Calculations on a Si dangling bond (backed by three Si, a centre of the Pb family) with added Br near the interface of SiO2/Si(001) interface (model 3) (0.9 Å on the silicon side of interface no. 1) with HISS (remark: one site in one model; the site was built around H, so may be tight; a lower structure may be missing; not checked against measurements) yield a binding energy (positive if bound) relative to a free Br atom (charge 0 before and after) of 3.20 eV, a binding energy (positive if bound) relative to a free Br atom (Fermi level at the VBM of Si) of 3.12 eV, a binding energy (positive if bound) relative to a free Br atom (Fermi level at mid-gap of Si) of 3.20 eV and a binding energy (positive if bound) relative to a free Br atom (Fermi level at the CBM of Si) of 2.98 eV.